{"compound": "BeCu2GeSSe3", "space_group": "Cm", "method": "SOGGA", "energy of formation [eV per atom]": -0.36}
{"compound": "BaO3Pd", "space_group": "R-3", "method": "DFT (PBEsol)", "remark": "without LO-TO splitting", "top optical phonon [cm⁻¹]": 624}
{"compound": "CdHg4Se2STe2", "space_group": "Cm", "method": "DFT (r2SCAN)", "energy of formation [eV per atom]": -0.29}
{"compound": "vanadium monoboride", "space_group": "I4_1/amd", "method": "SCAN+rVV10", "density of states within about 0.2 eV of the Fermi level [states/eV per atom]": 0.320, "energy relative to the Cmcm structure [meV/atom]": 9.08}
{"compound": "Ba2H2S", "space_group": "P-3m1", "system": "at 8 GPa", "method": "DFT (PBEsol)", "remark": "without LO-TO splitting", "top optical phonon [cm⁻¹]": 862}
{"compound": "Ba2GeSe4", "space_group": "Ama2", "system": "(001) in-plane biaxial strain of -2.4%, no out-of-plane cell relaxation", "method": "HISS", "calculated smallest direct gap [eV]": 3.173}
{"compound": "C3TaTiW", "space_group": "P-6", "method": "DFT (PBEsol)", "bulk modulus [GPa]": 298}
{"compound": "Mg7S3SeTe3", "space_group": "R3m", "method": "PET-OMat-S (machine-learned potential)", "energy of formation [eV per atom]": -1.11}
{"compound": "Fr2Ga2OP2", "space_group": "C2/m", "method": "PET-MAD-S 1.6 (machine-learned potential)", "volume [Å³ per atom]": 26.3}
{"compound": "GaLuO3", "space_group": "R-3c", "method": "DFT (PBEsol)", "mean electron mass [electron masses]": 0.37}
{"compound": "RbMgSb", "space_group": "P4/nmm", "system": "at 0.5 GPa", "method": "DFT (r2SCAN)", "static permittivity": 10.6}
{"compound": "BiI2PTe2", "space_group": "Pm", "method": "r2SCAN+D3(BJ)", "energy of formation [eV per atom]": -0.28}
{"compound": "AlMgPdZr", "space_group": "F-43m", "method": "HSEsol+SOC", "calculated band gap [eV]": 0.00}
{"compound": "Pd2Si4TiV", "space_group": "P4/mmm", "method": "PET-MAD-S 1.6 (machine-learned potential)", "volume [Å³ per atom]": 13.5}
{"compound": "ordered Mg0.5Zn0.5Te", "space_group": "R3m", "method": "PET-OMat-S (machine-learned potential)", "mean lattice thermal conductivity at 300 K [W/(m K)]": 7.776, "lattice thermal conductivity across the c axis at 300 K [W/(m K)]": 7.717, "lattice thermal conductivity along the c axis at 300 K [W/(m K)]": 7.893, "mean lattice thermal conductivity at 300 K with a single isotope of each element [W/(m K)]": 8.017}
{"compound": "Cl6CsInKLi", "space_group": "P3m1", "method": "PET-OMat-S (machine-learned potential)", "volume [Å³ per atom]": 29.9}
{"compound": "CaLaNi2Si4", "space_group": "Amm2", "system": "at 6 GPa", "method": "hybrid DFT (HSE06)", "lowest optical phonon at the zone centre (negative if imaginary) [cm⁻¹]": 121.2}
{"compound": "BBaFO3Zn", "space_group": "P-6", "system": "(11-20) in-plane biaxial strain of +3%, no out-of-plane cell relaxation", "method": "DFT (r2SCAN)", "remark": "without LO-TO splitting", "top optical phonon [cm⁻¹]": 1218}
{"compound": "magnesium hafnate", "space_group": "R32", "method": "PET-OMAD-S (machine-learned potential)", "elastic constant C44 [GPa]": 91.01, "Poisson's ratio (Hill average)": 0.258, "longitudinal speed of sound in a polycrystal [km/s]": 6.444, "transverse speed of sound in a polycrystal [km/s]": 3.682, "elastic Debye temperature [K]": 530.6}
{"compound": "AuPtZn2", "space_group": "P4/mmm", "method": "DFT (r2SCAN)", "calculated band gap [eV]": 0.00}
{"compound": "AcLuO2Se", "space_group": "C2/m", "method": "SG4", "mean electron mass [electron masses]": 0.39}
{"compound": "CGe2Si", "space_group": "P-4m2", "system": "uniaxial strain ∥ [110]: +2.25%, transverse dimensions constant", "method": "DFT (r2SCAN)", "mean distance to the nearest neighbour [Å]": 2.166, "shortest distance from C to its first shell of neighbours [Å]": 2.110, "longest distance from C to its first shell of neighbours [Å]": 2.110}
{"compound": "ordered Hf0.5Ti0.5Al2", "space_group": "F-43m", "method": "PET-MAD-S 1.6 (machine-learned potential)", "remark": "without LO-TO splitting", "top optical phonon [cm⁻¹]": 531}
{"compound": "CaLaSbTe", "space_group": "R3m", "method": "MVS", "mean electron mass [electron masses]": 0.33}